First-principles data

[GGA-PBE] galena (lead(II) sulfide): bulk modulus B_0 = 52 GPa [experiment: bulk modulus 52.9 GPa]
[GGA-PBE] TlGaTe₂ (thallium gallium telluride) (I4/mcm, #140): bulk modulus B_0 = 21 GPa
[GGA-PBEsol] Al₂GaInSb₃As (Pm, #6): bulk modulus B_0 = 52 GPa
[MACE-MPA-0 (machine-learned potential)] TiHfN (Cmmm, #65): bulk modulus B_0 = 210 GPa